Calculated properties

formula  space group  case  theory  remark  result
Si–Ge bond cleavage in SiH(GeH3)2-GeH3 (a cluster model of SiGe) by aqueous F⁻ in the presence of NH4⁺  -  3 further explicit waters, etchant at 1 mol/L, its parts already together, associative path  r2SCAN-D4/SMD//B3LYP-D4  this method missed its lab check  free energy of the pre-reaction complex with respect to the isolated reactants at 25 °C 30.9 kJ mol⁻¹; G_rel of the 1st intermediate (adduct, T = 25 °C, referenced to separated reactants) 58.9 kJ mol⁻¹; free energy of intermediate 2, with the bond cleaved and a new group on the centre, relative to the isolated reactants at 25 °C 87.8 kJ mol⁻¹; third transition-state free energy at 25 °C for silicon–oxygen bond formation with hydrogen transfer, referenced to infinitely separated reactants 90.9 kJ mol⁻¹; Gibbs energy ΔG of the post-reactive complex relative to the reactants at infinite separation (25 °C) 6.0 kJ mol⁻¹
thermal ALD of HfSi on Si-terminated HfSi(210) (axes b < c < a) from Hf(N(CH3)2)3Cp, then SiH3N(CH3)2  -  doses: 10 Pa for 2 s then 100 Pa for 10 s, with 5 s purges  a mean-field microkinetic model on optB88-vdW//rev-vdW-DF2 (worse than guessing on published processes)  this model missed its lab check; the model has no sink for the precursor's carbon, so any that stays limits growth; no growth of HfSi, with solid SiC favoured; that may be false, as this functional puts deposition too far uphill  net Hf GPC at 300 °C 0.00 atoms/nm²; net Si GPC at 300 °C 0.00 atoms/nm²; net Hf GPC at 400 °C 0.00 atoms/nm²; net Si GPC at 400 °C 0.00 atoms/nm²
elementary step MoOI4* + * → MoI4* + O* on Mo5Si3(110) with Si termination  -  -  r2SCAN+rVV10//rev-vdW-DF2  this method puts whole depositions too far uphill  reaction energy for separately adsorbed reactants and products -0.28 eV
amorphous HfO2 with 6.7 OH per nm², then modified (added HCl: 5.0 per nm²)  -  recoil ejection of HfCl2 from the surface, kick along the outward normal to the group HfCl2 as a whole, which has 4 Hf-O and 1 Hf-Cl bonds to the surface and whose Hf lies 1.85 Å below the highest atom, 1.19 nm² cell at 0 K  r²SCAN  a learned potential made the glass  pre-recoil average Bader net charge of the oxygen atoms bonded to it -1.30 e
gaseous SiHFBr2  -  name: dibromofluorosilane  binary-encounter-Bethe (BEB) theory on Hartree-Fock orbitals with an ωB97M-V threshold  this method missed its lab check  maximum total electron ionization cross section σ_max 11.0 Å²
Al0.75Sc0.25N in the NaCl (B1) structure containing 8.33% calcium and 8.33% hafnium on the metal sites  -  stress-free, one quasi-random Al28Sc12Hf4Ca4N48 cell  r2SCAN+rVV10  -  ECN of Al 5.5; average length of bonds to Al 2.070 angstrom; ECN of Sc 5.8; average length of bonds to Sc 2.190 angstrom; ECN of Ca 5.8; average length of bonds to Ca 2.297 angstrom
amorphous ternary oxide containing indium and gallium in a mole ratio of 2 to 1  -  O atom (bonded to 3 In; 3.78 Å from the defect) at interstitial H (charge +1; as a hydroxyl; nearest metals In at 2.5 Å, In at 2.5 Å, In at 2.6 Å, In at 2.9 Å and Ga at 3.0 Å)  LAK on r2SCAN geometries  such values missed their lab check; a learned potential made the glass  ¹⁷O NMR quadrupolar coupling parameter C_Q 4.34 MHz
amorphous In-Ga-Zn oxide (In:Ga:Zn = 2:3:1)  -  O atom (bonded to 3 In at 2.05 to 2.13 Å), defect-free, quenched sample 5  HSE06 on r2SCAN geometries  such values missed their lab check; a learned potential made the glass  ¹⁷O NMR quadrupolar coupling parameter C_Q 5.46 MHz
a 6-atom Fe cluster on monolayer 1T-HfS2  -  lowest form found, unreacted with the surface  rev-vdW-DF2  the same calculation in r2SCAN+rVV10 missed its lab check; rests on an intact structure that is metastable against reacting with the surface  cluster binding energy per atom vs. separated adatoms on the surface (positive = bound) -0.28 eV; adatom detachment energy (one atom, final state an isolated adatom) -0.05 eV; E/atom above the bulk metal 1.42 eV; cohesive energy per atom of the adsorbed cluster, including its bonding to the surface, vs. free atoms (positive = bound) 3.61 eV; E_frag (4 + 2 atoms, fragments adsorbed) 0.22 eV; E_frag (3 + 3 atoms, fragments adsorbed) 0.06 eV
Dy-substituted rutile TiO2 with interstitial hydrogen (16-f.u. supercell, 1 Dy_Ti, 1 H_i)  -  lowest arrangement found, stress-free, space group P1  DD-PBE0 on r2SCAN+rVV10 geometries  not checked against measurements; the rutile cell can't hold a distortion that may lower it; 4f levels left out  calculated band-gap energy 3.19 eV
MoC  P-6m2  Ti migration by the vacancy mechanism, on Mo's site, paired with a vacancy of Mo, rich limits set by the pure elements or spontaneous vacancies, ignoring other compounds  r²SCAN  this method missed its lab check; diffusion in real samples may be far faster  activation energy for diffusion including vacancy formation in the molybdenum-rich limit 8.68 eV; activation energy for diffusion including vacancy formation in the carbon-rich limit 8.25 eV
Ta  P42/mnm  Mn on Ta's site, the lowest of the inequivalent sites  optB86b-vdW on r2SCAN geometries  not checked against measurements  Mn defect formation energy (reference: elemental bulk Mn) -0.08 eV
CoAl  Pm-3m  under a constant hydrostatic tension of 2 GPa, in tension along [111], other stresses relaxed, stress and strain counted from the hydrostatic state  r²SCAN  run without spin, though a magnetic state lies lower at the highest stress  lateral strain ε_lat normal to the plane containing the load axis and [1-10] at 30% longitudinal tensile strain -5.2 %; lateral strain ε_lat normal to the plane containing the load axis and [1-10] at 32.5% longitudinal tensile strain -5.6 %
V_O in a-Al-Sn-Zn-O (Al:Sn:Zn = 1:2:4)  -  -  HSE06 (relaxed in HSE06)  a learned potential made the glass; not checked against measurements  site-to-site spread (SD) of the lowest single-jump vacancy barrier, q = +2 0.39 eV
α-Al2O3(0001) hydroxylated to 15.3 bridging OH/nm²  -  reaction O-H* + GeMe4 → O-GeMe3* + CH4 (first ligand exchange), 1.37 nm² cell  HSE06-D3(BJ)//r2SCAN+rVV10  -  calculated E_gap (thin slab, incl. surface states, before reaction) 5.66 eV; E_HOMO (slab, vs. vacuum, before reaction) -6.32 eV; position of the initial slab's lowest empty electronic state relative to E_vac -0.67 eV; calculated thin-slab E_g at the TS including surface states 3.79 eV; calculated thin-slab band gap with surface states for the product surface after any gaseous product has desorbed 4.46 eV; position of the slab's highest filled level on the vacuum scale following the reaction and release of any volatile product -5.16 eV
clean β-Si3N4(0001) slab  -  band of the antisymmetric Si-N stretch of N bonded to three Si (mixed with the skeletal bend at Si bonded to three C and N; the higher in wavenumber of 2 such; one mode per cell) at the reacting site after the step SiMe3(NMe2) → SiMe3* + NMe2*, 1.5 nm² cell  r2SCAN+rVV10  such values missed their lab check in r2SCAN+rVV10; the product may have lower forms  ω_harm 928 1/cm; harmonic frequency with H replaced by D 927 1/cm